* Ca$_{3}$H$_{2}$F$_{4}$ (space group P$\bar{3}$m1, no. 164), La dopant on a Ca site: the study of a defect in HSE06 (on r²SCAN+rVV10's structures) dopant donor ionisation energy from the conduction-band edge calculated with HSE06 1.53 eV, acceptor transition level of the defect above the valence band maximum (HSE06) 5.38 eV, HSE06 depth of the defect's deepest level from the nearer band edge 1.53 eV
* LiAlTiO$_{4}$ (space group P4$_{1}$22, no. 91), F dopant on an O site: the study of a defect in HSE06 (on r²SCAN+rVV10's structures) dopant donor ionisation energy from the conduction-band edge calculated with HSE06 0.63 eV